ScNi2Si2 (I4/mmm), neutral Ni vacancy, Ni-rich
functional: DFT (r2SCAN)
E_form: 1.5 eV